Computed values

Formula & Symmetry & Method & Formation energy per atom [eV/atom] & lab value \\
\hline
2H-carborundum & - & r2SCAN+rVV10 & -0.31 & SiC (phase not stated): formation enthalpy = -65.3 kJ/mol (298 K) \\
tetragonal GdMnBi$_2$ & P4/nmm & DFT (r2SCAN) & -0.51 & - \\
Na2MgAl10O16F2 & P3m1 & DFT (r2SCAN) & -3.22 & - \\
monoclinic PaCN & C2/m & DFT (r2SCAN) & -1.18 & - \\